DFT results

According to MACE-MPA-0 (machine-learned potential), MnRuP4 in P2/m has a volume per atom of 14.0 Å³/atom.
At the r²SCAN level, AgGaCl3Br in P1 shows a volume per atom of 30.0 Å³/atom.
At the optPBE-vdW level, Ge1 P1 Tl1 in P3m1 shows a volume per atom of 27.5 Å³/atom.
At the PET-MAD-S 1.6 (machine-learned potential) level, Mo1 Nb2 Si2 in P4/mbm shows a volume per atom of 15.3 Å³/atom.
According to SevenNet-l3i5 (machine-learned potential), Cs2K2OBr2 in I4/mmm has a volume per atom of 37.3 Å³/atom.
According to vdW-DF3-opt1, S3 Se1 Te2 Ti3 in P31m has a volume per atom of 21.8 Å³/atom.
According to r²SCAN, Bi1 In1 O4 in P2/c has a volume per atom of 13.1 Å³/atom.
At the MACE-MPA-0 (machine-learned potential) level, Al4 As1 N1 P2 in Pm shows a volume per atom of 18.3 Å³/atom.